Cd4HgSeTe4 (Cm) / PBEsol / bulk modulus: 43 GPa
Mn3P (Cmcm) / PET-OMat-S (machine-learned potential) (remark: not the ground state) / ΔHf: -0.40 eV per atom
orthorhombic MnSbS2Cl(010) surface (Pnma), 5.7 Å thick / sX-LDA (remark: not the ground state) / E_vac − E_VBM: 6.30 eV
orthorhombic Hf2TiNi4Si4 (Immm), neutral Si vacancy (next to 2 Hf, 6 Ni and 1 Ti), relative to the pure elements, supercell of 33 atoms / r2SCAN+rVV10 / formation energy: 3.83 eV
L10 manganese aluminum, substitutional Ir on the Mn site, site fraction 1/16 / MS-PBEl (remark: doubtful: it includes the strain energy of another functional's geometry) / ΔE_sub: -1.07 eV
tetragonal AuAgIn(110) surface (I4mm), 7.6 Å thick / r2SCAN / mean nearest-neighbour distance: 2.903 angstrom / separation of the film's two opposite outermost atomic planes: 5.524 angstrom / shortest interatomic distance: 2.875 angstrom
trigonal Mg3IrCu2(10-10) surface (P-3m1), 7.6 Å thick / rev-vdW-DF2 / E_vac − EF: 3.56 eV
monoclinic Sr3IrC3P2N (Pm) / r2SCAN / VRH shear modulus G: 17.52 GPa / Hill-averaged Young's modulus: 44.90 GPa / Poisson's ratio (Voigt–Reuss–Hill average): 0.281 / polycrystalline longitudinal sound velocity: 3.642 km s⁻¹ / vt (polycrystal): 2.009 km s⁻¹ / elastic-constant Debye temperature TD: 239.0 K
Ca3Sn (P63/mmc), (0001) surface, 8.3 Å film / r2SCAN (remark: doubtful) / E_vac − EF: 3.00 eV
Ir4Zn5 (I4/mmm), (110) surface, 11.2 Å film / HSEsol / N(E) within ~0.2 eV of EF: 0.528 states/eV per atom
monoclinic La2Ni(110) surface (C2/m), 10.5 Å thick / HSE06 / calculated band gap Eg: 0.00 eV
tetragonal Fr2VOF5(100) surface (I4mm), 12.7 Å thick / PET-MAD-S 1.6 (machine-learned potential) / surface formation energy: 0.24 J/m^2
Hf2Ti2CN3 (R3m), neutral Ti vacancy (next to 3 C and 3 N), 32-atom cell / r2SCAN / average outward displacement of the defect's nearest neighbors: 0.092 angstrom / maximum host-atom displacement: 0.118 angstrom
tetragonal Na2LiPSe4(100) surface (I-4), 14.2 Å thick / r2SCAN / surface formation energy: 0.23 J/m^2
monoclinic Ti2STe3 (Pm), nanosheet, 1L / LDA / calculated band gap Eg: 0.00 eV
hexagonal HfMoN2 (P-6m2) / HSE06 / N(E) within ~0.4 eV of EF: 0.330 states/eV per atom
orthorhombic CaAg2TeSe4(110) surface (Imma), 14.1 Å thick / SG4 / N(E) within ~0.2 eV of EF: 0.182 states/eV per atom
ε-Fe5Al8 / r2SCAN / unit-cell edge length a: 8.767 angstrom
tetragonal TaMo8 (I4/mmm) / PBEsol / bulk modulus: 273 GPa
hexagonal Hf3AuCu2Zn3 (P-62m) / MACE-MPA-0 (machine-learned potential) (remark: doubtful: it relaxed to a cell whose proportions differ from the given one's by over 8%) / bulk modulus: 123 GPa
orthorhombic lithium superoxide(001) surface (Pbca), 7.4 Å thick / vdW-DF3-opt1 (remark: doubtful: it includes the strain energy of another functional's geometry) / surface formation energy: 0.48 J/m^2
tetragonal FeZn2(110) surface (I4/mmm), 3.6 Å thick / r2SCAN / mean nearest-neighbour distance: 2.499 angstrom / separation of the film's two opposite outermost atomic planes: 1.958 angstrom / shortest interatomic distance: 2.347 angstrom
cubic MgZr3N (Pm-3m), substitutional Bi on the Zr site, site fraction 1/24 / HSE06 / ΔE_sub: 3.10 eV
alpha-titanium, Al at a substitutional site, site fraction 1/36 / PBEsol / ΔE_sub: -0.94 eV
Ba2ZnSn (Fm-3m), (110) surface, 8.7 Å film / PBEsol (remark: doubtful) / E_vac − EF: 2.89 eV
trigonal Au6GeBi2(0001) surface (P-3m1), 11.6 Å thick / PBEsol / surface formation energy: 0.76 J/m^2
LaAuZn2Si (C2), Sb substituting for Si, 1 in 5 / SOGGA11 (remark: doubtful: it includes the strain energy of another functional's geometry) / ΔE_sub: -0.44 eV
monoclinic CsPdBr3(110) surface (C2/c), 12.7 Å thick / LDA / calculated band gap Eg: 0.85 eV
tetragonal Ti2WAl (P4/mmm) / rMS-RPBEl (remark: doubtful: it includes the strain energy of another functional's geometry) / ΔHf: -0.28 eV per atom
L10 PtMn, substitutional Ni on the Mn site, site fraction 1/16 / r2SCAN / unit-cell edge length a: 2.833 angstrom / unit-cell parameter c: 3.651 angstrom / mean dopant–neighbour distance over the 12 closest atoms: 2.728 angstrom / ΔV_atom/V_atom: -0.842 %
hexagonal Hf2Fe3Sn(10-10) surface (P63/mmc), 4.4 Å thick / HSE06 (remark: doubtful) / E_vac − EF: 3.81 eV
tetragonal Sr2ScO3F (P4/nmm) / r2SCAN / effective mass of electrons: 0.49 m_e